Calculated properties

formula  symmetry  case  functional  remark  result
IrSi  Pnma  Zr migration by the vacancy mechanism, on Ir's site, paired with a vacancy of Ir, axes b < a < c  DFT-r2SCAN  -  net atomic charge of Zr from Bader analysis, lowest-energy state 1.69 e; Zr magnetic moment in the lowest-energy configuration 0 μ_B; ΔV_rel (ground state) 3.9 Å^3; closest Zr-Si contact in the lowest-energy structure 2.60 Å; closest Zr-Ir contact in the lowest-energy structure 2.74 Å
cubic OsAl  Pm-3m  freestanding 4.03-nm-thick (110)-oriented thin film, 19-atomic-layer-thick film  DFT-r2SCAN  -  relaxed d_1,2 (top layer = 1) 2.119 Å; relaxed d_2,3 (top layer = 1) 2.105 Å; relaxed d_3,4 (top layer = 1) 2.121 Å
gaseous As(NH2)(NHtBu)2  -  name: aminobis(tert-butylamino)arsine  binary-encounter-Bethe (BEB) theory on Hartree-Fock orbitals with an ωB97M-V threshold  not checked against measurements  total EI cross section (8 eV) 0.0838 Å²; total EI cross section (10 eV) 0.568 Å²; total EI cross section (12 eV) 1.32 Å²; total EI cross section (15 eV) 3.73 Å²; total EI cross section (20 eV) 10.4 Å²; total EI cross section (30 eV) 20.6 Å²
amorphous In-Ga-Zn oxide (In:Ga:Zn = 2:1:3)  -  O atom (bonded to 1 In and 3 Zn; 3.46 Å from the defect) at an O vacancy holding two H (charge 0; as two H on metals; the missing O was bonded to 1 Ga and 3 Zn; nearest metals Zn at 1.9 Å, Zn at 2.0 Å, Zn at 2.5 Å, Ga at 3.2 Å and Zn at 3.3 Å)  DFT-r2SCAN  not checked against measurements; a learned potential made the glass; with the core hole its sign may differ  initial-state O 1s core-level shift (CLS) from the mean O binding energy in the defect-free film -0.36 eV; change in the atom's initial-state O 1s binding energy on introducing the defect 0.04 eV
InAlP2  P-4m2  Ta on Al's site  DFT-HSE06  -  Ta–P nearest-neighbour bond length for charge -1 2.45 Å; Ta dopant offset from the lattice site at q = -1 0.12 Å
the reaction Co(CH3C(O)CC(CH3)O)(acac)2* → Co(acac)2* + CH3C(O)CC(CH3)O* on Co/Si-terminated CoSi2(110)  -  acac: acetylacetonate  harmonic transition-state theory on rev-vdW-DF2  this method missed its lab check on barriers; the barrier may be too low, as DFT didn't follow the whole path; the saddle is mainly another motion than the bond's breaking  log10 of the forward rate constant in s⁻¹ at 200 °C 10.9; log10 of the forward rate constant in s⁻¹ at 300 °C 11.2; log10 of the forward rate constant in s⁻¹ at 400 °C 11.4
amorphous multicomponent oxide with In, Ga and Zn cations in a mole ratio of 2:1:2  -  O atom (bonded to 1 In and 3 Zn at 2.00 to 2.19 Å), sample 7, generated by quenching, no defect introduced  LAK on r2SCAN geometries  such values missed their lab check; a learned potential made the glass  ¹⁷O quadrupole coupling constant (C_Q) -2.36 MHz
amorphous InGaZnO4  -  O atom (bonded to 1 Ga and 3 Zn; 2.88 Å from the defect) at an O vacancy with one H 2.3 Å away (charge +1; as H on metal; the missing O was bonded to 1 In, 1 Ga and 2 Zn; the metals nearest to the vacant site are Ga at 2.0 Å, Zn at 2.2 Å, Zn at 2.4 Å, In at 3.0 Å and Ga at 3.1 Å)  HSE06 on r2SCAN geometries  such values missed their lab check; a learned potential made the glass  ¹⁷O quadrupole coupling constant (C_Q) 1.53 MHz
anatase TiO2 supercell of 16 formula units with 1 Dy and 1 Ta substituting for Ti  -  most stable arrangement identified, P1 cell fully relaxed at 0 GPa  r2SCAN+rVV10  not checked against measurements  ⟨Ti–X⟩ bond length 1.946 Å; shortest Ti bond length 1.806 Å; effective coordination number (ECN) of titanium 5.8; largest deviation of Ti from its ideal lattice site 0.17 Å; ⟨Dy–X⟩ bond length 2.164 Å; shortest Dy bond length 2.122 Å
Si3H8 adsorbed on Si-terminated PtSi(011) (axes b < a < c) carrying 5.1 preadsorbed F per nm²  -  A = 1.58 nm²  RPBE//rev-vdW-DF2  the same calculation in rev-vdW-DF2 missed its lab check on clean surfaces; it may split as it lands  adsorption energy ΔE_ads (exothermic negative) 0.53 eV; change in E_ads with respect to the pristine surface (positive = less strongly bound) 0.23 eV
TS2 for cleavage of the Si–N bond of Si(OH)3–NH2 (silicon nitride cluster model) by aqueous HF  -  2 further explicit waters, etchant at 1 mol/L, associative path; at this point: Si-N breaks  B3LYP-D4/C-PCM  -  interatomic distance r(Si-N) for the bond to the departing group 2.429 Å; unsigned wavenumber of the imaginary mode 142 1/cm
(0001) face of bare ruthenium  -  ordered monolayer of the sulfonic acid C10H5F17O3S (R-SO3H → RSO3* + ½ H2, R = 1H,1H,2H,2H-perfluorodecyl)  r2SCAN+rVV10 on rev-vdW-DF2 geometries  not checked against measurements; a small difference, which magnifies errors  incremental reaction energy per added molecule (2.27 → 2.65 nm⁻², negative if exothermic) -4.1 eV; incremental reaction energy per added molecule (2.65 → 3.17 nm⁻², negative if exothermic) -3.4 eV
diamond cubic Si  Fd-3m  Sb on Si's site next to Te on Si's site, charge 0, spin 1/2, about C3v symmetry, nucleus: Si with 4 Si at 2.36 Å, 4.48 Å from the atom with the most spin, mean of 3 alike  r2SCAN on HSE06 geometries  the cell is far too small for this state  spin density integrated over the atom's Voronoi cell 0.002 electrons
gaseous NbMe4  -  name: tetramethylniobium  G0W0@ωB97X-D3(BJ)//ωB97X-D3(BJ)  not checked against measurements  binding energy of occupied level 7, counted from the highest, with levels of like energy grouped 21.4 eV
gas-phase oxidative addition of CH3OH to Mo(C6H6)(CO)2 to form MoH(C6H6)(CH3O)(CO)2  -  -  PW6B95-D3(BJ)//ωB97X-D3(BJ)  the same calculation in ωB97M-V missed its lab check on activation energies  singlet TS enthalpy relative to isolated reactants (T = 298 K) 28.1 kJ mol⁻¹
isolated P adatom on Al(110)  -  -  transition-state theory on RPBE with r2SCAN+rVV10's prefactor  the same calculation in r2SCAN+rVV10 missed its lab check on barriers  hopping rate per path in the easiest direction at 25 °C 620 s⁻¹; hopping rate per path in the easiest direction at 100 °C 49000 s⁻¹; hopping rate per path in the easiest direction at 250 °C 7e+06 s⁻¹; hopping rate per path in the easiest direction at 400 °C 1.1e+08 s⁻¹